Calculated properties

Si: silicon with 3 O and 1 H added, in charge state +1, structure c07d44 / PBEsol / total energy change from the initial state: 0.09 eV